K2Mg3AgSb3 in P-6 by r²SCAN -> formation energy from the elements -0.55 eV/atom
K2CuGaP2 in Pmmn by r²SCAN+rVV10 with independent particles and HSE06's gap, where absorption reaches 1 per μm (remark: by direct transitions alone, 0.08 eV above the indirect gap) -> E(α = 1 μm⁻¹) 0.81 eV
Hf3HgN in Pm-3m by the learned potential PET-MAD, at its own relaxed structure and not DFT's -> MLIP-relaxed volume 17.52 Å3/atom, E_f (MLIP energies, MLIP-relaxed geometries) -0.792 eV/atom, machine-learned force field energy above the hull of competing phases at MLFF-optimised geometries 97 meV/atom
Lu5PtTe4 in R-3m by r²SCAN+rVV10 -> magnetic moment per atom 0.00 μB per atom